Calculated properties

monoclinic LaAgNb₄O₁₂ (space group No. 13) by DFT-HSE06 → computed band gap 3.2 eV
celestine (SrSO₄) by r2SCAN+rVV10 → net magnetic moment 0.0 μB per atom
rhombohedral Ag₂SnTeI₂ (space group No. 160) by DFT-HSE06 → computed band gap 1.4 eV
hexagonal SrYPt₂As₂ (space group No. 194) by DFT-PBEsol → coherence length without defects 928 nm, product of λ and the phonons' mean square energy 74 meV², London penetration depth without defects 63 nm, logarithmic mean energy of the phonons that couple 10.0 meV
monoclinic RbYHgS₃ (space group No. 11) by DFT-HSE06 → computed band gap 2.7 eV
orthorhombic RbNaNb₂O₆ (space group No. 38), without spin polarization by DFT-r2SCAN → density 4.97 g/cm³, cohesive energy 5.88 eV/atom
body-centered tetragonal BN by DFT-HSE06 → computed band gap 6.1 eV [measured: BN (phase not stated): band gap = 6.4 eV (300 K, indirect)]
trigonal Mg₃W₄Se₈Br₆ (space group No. 149) by r2SCAN+rVV10 with independent particles and HSE06's gap, where absorption reaches 1 per μm → photon energy at which absorption reaches 1 per μm 2.03 eV
TiNbRu2 (space group Fm-3m) by DFT-r2SCAN → bulk modulus 241 GPa, shear modulus 84 GPa, Young's modulus 225 GPa
tetragonal (PCl₄)(SeCl₅) (space group No. 129) by an independent-particle absorption spectrum (r2SCAN+D4, shifted to HSE06's gap) → photon energy at which absorption reaches 1 per μm 1.61 eV, electronic permittivity by independent particles 4.28, long-wave birefringence by independent particles 0.108, long-wave refractive index by independent particles 2.07, computed height of the onset of absorption above the band gap 0.08 eV
BiPaO4 (space group P4/nmm) by DFT-r2SCAN → volume 14 Å³ per atom
RbLuF4 (space group Pnma) by DFT-r2SCAN → density 4.84 g/cm³, cohesive energy 5.34 eV/atom
cubic LiSr₂CoH₆ (space group No. 225), without spin polarization by r2SCAN+rVV10 → volume 10 Å³ per atom
orthorhombic K₂InSb₂ (space group No. 62) by r2SCAN+rVV10 → computed band gap 1.3 eV
cubic K₃SbTe₃ (space group No. 198) by r2SCAN+rVV10 → lowest optical vibration 29 cm⁻¹, highest vibration at Γ, with the longitudinal shift 177 cm⁻¹
hexagonal BaAuBi (space group No. 194) by DFT-r2SCAN → density 9.10 g/cm³, energy above competing phases -94 meV/atom, cohesive energy 3.51 eV/atom, states at Fermi level 0.04 per eV per atom
BaTi3Se6 (space group P-31m) by DFT-PBEsol → volume 26 Å³ per atom
cubic Cs₂TeI₆ (space group No. 225) by G₀W₀@r2SCAN (with r2SCAN's spin-orbit coupling added) → computed least direct gap by G0W0 with spin-orbit coupling 2.48 eV, computed excess of the least direct gap over the band gap by G0W0 with spin-orbit coupling 0.46 eV
monoclinic Sr₂Au₃Hg (space group No. 8) by DFT-r2SCAN → volume 26 Å³ per atom
cubic KPtP (space group No. 198) by DFT-r2SCAN → net magnetic moment 0.0 μB per atom
tetragonal KN3 (space group I4/mcm) by DFT-r2SCAN → static dielectric constant 5 [measured: static permittivity = 6.9]
Aurivillius-phase SrBi2Ta2O9 (space group Cmc21) by DFT-r2SCAN → density 8.66 g/cm³, energy above competing phases -19 meV/atom, cohesive energy 6.02 eV/atom [measured: density = 8.785 g/cm³ (orthorhombic layered perovskite, theoretical density from lattice constants)]
orthorhombic Hg₄ScF₅ (space group No. 65) by DFT-HSE06 → computed band gap 0.8 eV
Ba3SnN (space group P4/mmm) by DFT-r2SCAN → volume 34 Å³ per atom